Simulation summary

Calculations on V_O + F near the interface of a-Al<sub>2</sub>O<sub>3</sub> on a-SiO<sub>2</sub> (at a depth of 5.2 Å in amorphous Al<sub>2</sub>O<sub>3</sub> from interface 1) with r²SCAN (remark: one site in one model; not checked against measurements) yield a binding energy (positive if bound) relative to interstitial F 5.1 Å into the amorphous Al<sub>2</sub>O<sub>3</sub>, Fermi level at the CBM of amorphous Al<sub>2</sub>O<sub>3</sub> of -0.39 eV.